{"formula": "(100) K₂CdSnS₄ surface", "sg": "C2", "case": "7.1 Å film", "xc": "HSE", "mean distance to the closest neighbouring atom [angstrom]": 2.603, "height difference between the highest and lowest nuclei in the film [angstrom]": 5.971, "min. internuclear distance [angstrom]": 2.317}
{"formula": "(100) Pb₄CdS₅ surface", "sg": "Immm", "case": "8.2 Å film", "xc": "HSE", "mean distance to the closest neighbouring atom [angstrom]": 2.631, "height difference between the highest and lowest nuclei in the film [angstrom]": 6.681, "min. internuclear distance [angstrom]": 2.436}
{"formula": "(110) K₃Sb₂ surface", "sg": "C2/c", "case": "19.3 Å film", "xc": "r²SCAN", "mean distance to the closest neighbouring atom [angstrom]": 3.245, "height difference between the highest and lowest nuclei in the film [angstrom]": 17.02, "min. internuclear distance [angstrom]": 2.842}
{"formula": "Sb₃Se₄", "sg": "R-3m", "case": "isolated sheet, 2 layers", "xc": "r2SCAN+D3(BJ)", "mean distance to the closest neighbouring atom [angstrom]": 2.830, "vertical distance between the top and bottom atoms [angstrom]": 22.57, "avg. interlayer spacing [angstrom]": 12.71}
{"formula": "(110) Ta₂NbRu surface", "sg": "Fm-3m", "case": "13.5 Å film", "xc": "r²SCAN", "mean distance to the closest neighbouring atom [angstrom]": 2.713, "height difference between the highest and lowest nuclei in the film [angstrom]": 11.59, "min. internuclear distance [angstrom]": 2.649}
{"formula": "(010) Ga₅PAs₃Sb surface", "sg": "Imm2", "case": "6.1 Å film", "xc": "r²SCAN", "mean distance to the closest neighbouring atom [angstrom]": 2.440, "height difference between the highest and lowest nuclei in the film [angstrom]": 4.853, "min. internuclear distance [angstrom]": 2.348}
{"formula": "Mn3Ni", "sg": "P63/mmc", "case": "(10-10) surface, 4.3 Å film", "xc": "r²SCAN", "mean distance to the closest neighbouring atom [angstrom]": 2.324, "height difference between the highest and lowest nuclei in the film [angstrom]": 2.700, "min. internuclear distance [angstrom]": 2.288}
{"formula": "strontium dithionate", "sg": "R3", "case": "isolated sheet, 1 layer", "xc": "HSE06+D3", "mean distance to the closest neighbouring atom [angstrom]": 1.563, "vertical distance between the top and bottom atoms [angstrom]": 2.846, "lattice parameter along the a axis [angstrom]": 5.940}
{"formula": "(110) MgSnBi₂ surface", "sg": "I-42d", "case": "14.2 Å film", "xc": "r²SCAN", "mean distance to the closest neighbouring atom [angstrom]": 2.881, "height difference between the highest and lowest nuclei in the film [angstrom]": 12.87, "min. internuclear distance [angstrom]": 2.809}
{"formula": "Ti3Ir2Pt", "case": "(101) film, about 11 Å thick ({301} on the underlying tetragonal axes), with Ni for the outermost Ir", "xc": "GGA-PBEsol", "mean distance to the closest neighbouring atom [angstrom]": 2.574, "vertical distance between the top and bottom atoms [angstrom]": 9.750, "nearest-neighbour distance from a substitution site to the rest of the slab [angstrom]": 2.442}
{"formula": "CsAuS", "sg": "Cmcm", "case": "(010) surface, 8.4 Å film", "xc": "r²SCAN", "mean distance to the closest neighbouring atom [angstrom]": 2.719, "height difference between the highest and lowest nuclei in the film [angstrom]": 7.496, "min. internuclear distance [angstrom]": 2.307}
{"formula": "(001) Tl₂CdGeS₄ surface", "sg": "I-42m", "case": "9.7 Å film", "xc": "r²SCAN", "mean distance to the closest neighbouring atom [angstrom]": 2.505, "height difference between the highest and lowest nuclei in the film [angstrom]": 9.165, "min. internuclear distance [angstrom]": 2.191}
{"formula": "(11-20) GaAl₅ surface", "sg": "P-6m2", "case": "7.1 Å film", "xc": "GGA-PBEsol", "mean distance to the closest neighbouring atom [angstrom]": 2.753, "height difference between the highest and lowest nuclei in the film [angstrom]": 6.069, "min. internuclear distance [angstrom]": 2.731}
{"formula": "(100) Ru₂CoAl₃ surface", "sg": "P4/nmm", "case": "10.4 Å film", "xc": "GGA-PBEsol", "mean distance to the closest neighbouring atom [angstrom]": 2.508, "height difference between the highest and lowest nuclei in the film [angstrom]": 8.329, "min. internuclear distance [angstrom]": 2.449}
{"formula": "CaAg₂In", "case": "(10-10)-oriented film, about 8 Å thick (on the ordered crystal's own axes), with Cd for the outermost Ag", "xc": "GGA-PBEsol", "mean distance to the closest neighbouring atom [angstrom]": 2.908, "vertical distance between the top and bottom atoms [angstrom]": 7.045, "nearest-neighbour distance from a substitution site to the rest of the slab [angstrom]": 2.955}
{"formula": "Nb2Mo2S3Se5", "sg": "Cm", "case": "sheet, 2 layers", "xc": "r2SCAN+D3(BJ)", "mean distance to the closest neighbouring atom [angstrom]": 2.483, "vertical distance between the top and bottom atoms [angstrom]": 9.745, "avg. interlayer spacing [angstrom]": 6.297}
{"formula": "(100) Y₂Pd₂In surface", "sg": "P4/mbm", "case": "3.8 Å film", "xc": "r²SCAN", "mean distance to the closest neighbouring atom [angstrom]": 2.752, "height difference between the highest and lowest nuclei in the film [angstrom]": 2.318, "min. internuclear distance [angstrom]": 2.731}
{"formula": "NiWO4", "sg": "P2/c", "case": "(010) surface, 16.9 Å film", "xc": "HSE", "remark": "not the ground state", "mean distance to the closest neighbouring atom [angstrom]": 1.845, "height difference between the highest and lowest nuclei in the film [angstrom]": 16.26, "min. internuclear distance [angstrom]": 1.748}
{"formula": "(11-20) BaSrZn₂Sn₂ surface", "sg": "P-3m1", "case": "4.6 Å film", "xc": "r²SCAN", "mean distance to the closest neighbouring atom [angstrom]": 2.812, "height difference between the highest and lowest nuclei in the film [angstrom]": 2.429, "min. internuclear distance [angstrom]": 2.559}
{"formula": "(101) BaAlGeF surface", "sg": "P4/nmm", "case": "7.7 Å film", "xc": "r²SCAN", "mean distance to the closest neighbouring atom [angstrom]": 2.527, "height difference between the highest and lowest nuclei in the film [angstrom]": 6.755, "min. internuclear distance [angstrom]": 2.473}
{"formula": "Sc3Pd2Al3Si", "sg": "P-62m", "case": "(10-10) surface, 6.1 Å film", "xc": "r²SCAN", "mean distance to the closest neighbouring atom [angstrom]": 2.633, "height difference between the highest and lowest nuclei in the film [angstrom]": 4.658, "min. internuclear distance [angstrom]": 2.541}
{"formula": "IrNiCuAl", "case": "(110)-oriented film, about 8 Å thick, with Pt for the outermost Al", "xc": "GGA-PBEsol", "mean distance to the closest neighbouring atom [angstrom]": 2.471, "vertical distance between the top and bottom atoms [angstrom]": 6.980, "nearest-neighbour distance from a substitution site to the rest of the slab [angstrom]": 2.506}
{"formula": "(010) Hf₅ZrRu₆ surface", "sg": "Cmmm", "case": "6.8 Å film", "xc": "r²SCAN", "mean distance to the closest neighbouring atom [angstrom]": 2.743, "height difference between the highest and lowest nuclei in the film [angstrom]": 4.577, "min. internuclear distance [angstrom]": 2.694}
{"formula": "Zr3N2", "sg": "R-3c", "case": "(0001) surface, 7.8 Å film", "xc": "r²SCAN", "mean distance to the closest neighbouring atom [angstrom]": 2.151, "height difference between the highest and lowest nuclei in the film [angstrom]": 6.892, "min. internuclear distance [angstrom]": 2.050}
{"formula": "(001) Mg₂PdAu₈ surface", "sg": "C2/m", "case": "18.6 Å film", "xc": "r²SCAN", "mean distance to the closest neighbouring atom [angstrom]": 2.802, "height difference between the highest and lowest nuclei in the film [angstrom]": 17.75, "min. internuclear distance [angstrom]": 2.712}
{"formula": "(11-20) HgZn₃S₃Te surface", "sg": "P3m1", "case": "8.0 Å film", "xc": "HSE", "mean distance to the closest neighbouring atom [angstrom]": 2.358, "height difference between the highest and lowest nuclei in the film [angstrom]": 7.043, "min. internuclear distance [angstrom]": 2.249}
{"formula": "(110) MnPd₃Al₄ surface", "sg": "P4/mmm", "case": "4.2 Å film", "xc": "GGA-PBEsol", "mean distance to the closest neighbouring atom [angstrom]": 2.561, "height difference between the highest and lowest nuclei in the film [angstrom]": 2.174, "min. internuclear distance [angstrom]": 2.545}
{"formula": "(100) YGeS surface", "sg": "P4/nmm", "case": "11.2 Å film", "xc": "r²SCAN", "mean distance to the closest neighbouring atom [angstrom]": 2.621, "height difference between the highest and lowest nuclei in the film [angstrom]": 9.919, "min. internuclear distance [angstrom]": 2.509}
{"formula": "(010) Ti₂WCu₄Al surface", "sg": "P2₁/m", "case": "8.3 Å film", "xc": "r²SCAN", "mean distance to the closest neighbouring atom [angstrom]": 2.501, "height difference between the highest and lowest nuclei in the film [angstrom]": 6.653, "min. internuclear distance [angstrom]": 2.431}
{"formula": "(100) Au₃CuIn surface", "sg": "Pmmn", "case": "8.3 Å film", "xc": "r²SCAN", "mean distance to the closest neighbouring atom [angstrom]": 2.659, "height difference between the highest and lowest nuclei in the film [angstrom]": 6.351, "min. internuclear distance [angstrom]": 2.506}
{"formula": "(11-20) discandium carbide surface", "sg": "P-3m1", "case": "9.9 Å film", "xc": "r²SCAN", "mean distance to the closest neighbouring atom [angstrom]": 2.179, "height difference between the highest and lowest nuclei in the film [angstrom]": 8.165, "min. internuclear distance [angstrom]": 2.114}
{"formula": "Ti3Sn2N5", "sg": "C2/m", "case": "(100) surface, 15.0 Å film", "xc": "GGA-PBEsol", "mean distance to the closest neighbouring atom [angstrom]": 2.008, "height difference between the highest and lowest nuclei in the film [angstrom]": 16.37, "min. internuclear distance [angstrom]": 1.871}